crystal, case, method, remark, result
"P42/nmc Hf0.5Zr0.5O2 containing 12.5 cation% Y, 6.25 cation% Ti and compensating vacancies on 3.12% of O sites", "unstressed, disorder represented by a single Hf13Zr13Y4Ti2O62 quasirandom cell", r2SCAN+rVV10, "the tetragonal cell is distorted, and is tetragonal only on average", effective coordination number of Y 7.4; mean bond length of Y 2.307 Å; effective coordination number of Hf 6.8; mean bond length of Hf 2.141 Å; effective coordination number of Zr 6.5; mean bond length of Zr 2.144 Å
antipolar orthorhombic (Pbca) ZrO2 with Y on 6.25% of the cation sites and compensating vacancies on 1.56% of the O sites, "clamped to the polar phase's (111) plane at +1% biaxial strain, in its own lowest orientation, one quasi-random Zr30Y2O63 cell", r2SCAN+rVV10, -, effective coordination number of Y 6.4; mean bond length of Y 2.270 Å; effective coordination number of Zr 6.7; mean bond length of Zr 2.154 Å; effective coordination number of O 3.4; mean bond length of O 2.157 Å
tetragonal (P42/nmc) ZrO2 co-doped with 6.25 at.% Y and 6.25 at.% Nb (cation basis), "unstressed, disorder represented by a single Zr28Y2Nb2O64 quasirandom cell", r2SCAN+rVV10, -, effective coordination number of Y 7.7; mean bond length of Y 2.308 Å; effective coordination number of Zr 6.7; mean bond length of Zr 2.154 Å; effective coordination number of Nb 4.3; mean bond length of Nb 1.926 Å
yttrium- and scandium-doped Pca2_1 HfO2 with the two dopants on 6.25% and 6.25% of the cation sites respectively and 3.12% of the O sites vacant for charge compensation, "unstressed, disorder represented by a single Hf28Y2Sc2O62 quasirandom cell", r2SCAN+rVV10, -, effective coordination number of Y 6.5; mean bond length of Y 2.273 Å; effective coordination number of Hf 6.6; mean bond length of Hf 2.125 Å; effective coordination number of Sc 6.2; mean bond length of Sc 2.122 Å
tetragonal (P42/nmc) ZrO2 co-doped with 3.12 at.% Y and 3.12 at.% Ta (cation basis), "unstressed, disorder represented by a single Zr30YTaO64 quasirandom cell", r2SCAN+rVV10, -, effective coordination number of Y 7.7; mean bond length of Y 2.297 Å; effective coordination number of Zr 6.7; mean bond length of Zr 2.155 Å; effective coordination number of Ta 4.4; mean bond length of Ta 1.937 Å
anatase TiO2 with 1 Y for Ti and 1 Cl for O in 16 formula units, "lowest arrangement found, stress-free, space group Pm", r2SCAN+rVV10, not checked against measurements, effective coordination number of Y 5.9; largest displacement of Y from its ideal site 0.05 Å; largest displacement of O from its ideal site 0.37 Å; largest displacement of Cl from its ideal site 0.98 Å
t-HfO2:Y (P42/nmc) with 12.5% Y on the cation sublattice and 3.12% charge-compensating V_O on the O sublattice, "lattice-matched to the polar phase's (111) plane under +2% biaxial strain, own minimum-energy orientation, cation disorder from a single Hf28Y4O62 SQS", r2SCAN+rVV10, "the tetragonal cell is distorted, and is tetragonal only on average", effective coordination number of Y 7.7; mean bond length of Y 2.354 Å; effective coordination number of Hf 6.5; mean bond length of Hf 2.136 Å; effective coordination number of O 3.4; mean bond length of O 2.157 Å
Y-doped monoclinic Hf0.5Zr0.5O2 (P21/c) with Y on 6.25% of cation sites and charge-compensating vacancies on 1.56% of O sites, "lattice-matched to the polar phase's (001) plane under +2% biaxial strain, own minimum-energy orientation, cation disorder from a single Hf15Zr15Y2O63 SQS", r2SCAN+rVV10, -, effective coordination number of Y 6.7; mean bond length of Y 2.266 Å; effective coordination number of Hf 6.6; mean bond length of Hf 2.122 Å; effective coordination number of Zr 6.6; mean bond length of Zr 2.136 Å